Within HSE06 hybrid DFT, the lanthanum-zirconium pair (LaAl–ZrAl) in α-aluminum oxide (charge -1, spin 1, about C1 symmetry, nucleus: Al with 6 O at 1.83 to 2.03 Å, 3.53 Å from the atom with the most spin) (remark: the isotropic part lacks core polarization) is found to have a ²⁷Al principal hyperfine constant A_ii (smallest in magnitude) of 10.1 MHz, a ²⁷Al principal hyperfine constant A_ii (middle in magnitude) of 10.3 MHz and a ²⁷Al principal hyperfine constant A_ii (largest in magnitude) of 12.1 MHz.
Within HSE06 hybrid DFT, the lithium-magnesium pair (LiAl–MgAl) in wurtzite aluminum nitride (P6_3mc) (charge 0, spin 3/2, about Cs symmetry, nucleus: Al with 4 N at 1.86 to 1.89 Å, 1.86 Å from the atom with the most spin, mean of 2 alike) (remark: the isotropic part lacks core polarization) is found to have a ²⁷Al principal hyperfine constant A_ii (smallest in magnitude) of -8.56 MHz, a ²⁷Al principal hyperfine constant A_ii (middle in magnitude) of -9.52 MHz and a ²⁷Al principal hyperfine constant A_ii (largest in magnitude) of -9.71 MHz.